DFT results

With rMS-RPBEl, we obtain for EuCu$_2$Si$_2$ (No. 139) a calculated energy band gap of 0.0 eV. With r2SCAN meta-GGA, we obtain for Ti$_4$Nb$_4$W$_4$CoCu$_3$ (No. 215) a calculated energy band gap of 0.0 eV. Calculations on AgPbTeF (No. 129) with HSE06 hybrid DFT yield a calculated energy band gap of 1.4 eV. Calculations on La$_4$RhLi$_3$ (No. 25) with vdW-DF-cx yield a calculated energy band gap of 0.0 eV. With r2SCAN meta-GGA, we obtain for InAs (No. 205) a calculated energy band gap of 0.0 eV. Experimentally, InAs (F-43m) has a band gap of 0.35 eV (bulk). With DFT (PBEsol), we obtain for ZrNi$_8$ (No. 139) (lattice fixed to that of ZrIr$_8$) a calculated energy band gap of 0.0 eV. Calculations on MoIr$_3$Pt$_2$ (No. 12) (lattice fixed to that of MoIr$_3$Co$_2$) with HSE06 hybrid DFT yield a calculated energy band gap of 0.0 eV. Calculations on IrNiAg$_3$Pt$_2$ (No. 8) (lattice fixed to that of IrNiCu$_2$Ag$_3$) with HSE06 hybrid DFT (remark: doubtful: the cell isn't fully relaxed) yield a calculated energy band gap of 0.0 eV. Calculations on MgZn5S4Se2 (P3m1) (at 1 GPa) with evGW0@PBEsol yield a calculated energy band gap of 2.9 eV. Calculations on Cd$_2$LaRh (No. 63) (lattice fixed to that of Mg$_2$LaRh) with PBEsol+DMFT yield a calculated energy band gap of 0.0 eV. Calculations on Zr$_3$GeO$_8$ (No. 121) (pressure: 3 GPa) with DFT-LDA yield a calculated energy band gap of 4.0 eV. With HSE06 hybrid DFT, we obtain for ScB2C (Pmma) a calculated energy band gap of 0.0 eV.